Simulation summary

compound  symmetry  functional  remark  result
Ge2Nb2O7  C2/m  r2SCAN  -  theoretical minimum direct band gap 1.927 eV
Nb2TaRh intermetallic  #123  PET-OMat-S (machine-learned potential)  without LO-TO splitting  top zone-centre optical mode 226 cm^-1